Simulation summary

O interstitial near the interface of SiO2 on the (0001) and (000-1) faces of 4H-SiC, model 3 (SiO2/4H-SiC(0001) Si-face interface 1, 1.0 Å into the amorphous SiO2, neighbours 2 Si at q = 0 and 2 Si at q = -2) was studied in HISS (remark: one site in one model; shallow levels aren't counted; the defect moves or rebonds away from this site), where its stable charge state across the 4H-SiC band gap equals 0.00 e.